Simulation summary

Task: estimate the HSE06-D3(BJ)//r²SCAN+rVV10 with a ωB97M-V cluster correction result for the etch step (*O)3SiF + CH3F(g) → (*O)2SiF2 + *OCH3 (CH3F breaking the Si-O back bond) on a-SiO$_{2}$ (4.1 F/nm²) (attack on the 1.61 Å bond of the Si with pre-reaction bonds to F (1.56 Å) and O (1.61, 1.62, 1.64 Å), in a cell of 1.45 nm²) (remark: r2SCAN+rVV10 missed its lab check on barriers; one patch of a glass that a learned potential made; one site of one small amorphous model; other bonds change too; the surface is metastable, as it has a lower form).
Answer: activation barrier (from the adsorbed state) 2.79 eV, transition-state energy (relative to the separated reactants) 2.47 eV, reverse barrier (from an intermediate) 1.86 eV and overall barrier (largest rise from any state to a later one) 2.79 eV

Q: What does RPBE//r²SCAN+rVV10 give for the reaction SiF4(g) → SiF3* + F* (dissociative adsorption) at neighbouring atoms of two dimers in one row (bare Si and bare Si) on Si(001)-(2×1):H surface, apart from the reacting sites (2.36 nm² simulation cell) (remark: r2SCAN+rVV10 missed its lab check on barriers)?
A: The activation barrier (from the adsorbed state) is 0.39 eV, the transition-state energy (relative to the separated reactants) is 0.58 eV, the reverse barrier is 2.27 eV and the overall barrier (largest rise from any state to a later one) is 0.58 eV.